DFT results

When a two-dimensional crystal of beta-gallium selenide (1 monolayer) is calculated with LDA, the EA is 4.0 eV. Measurements on GaSe (phase not stated) find an electron affinity of 3.35 eV.
We ran r2SCAN on MgZn3Si4N8 (P1) (remark: doubtful: it includes the strain energy of another functional's geometry) and found that its ΔEf is -1.1 eV atom⁻¹.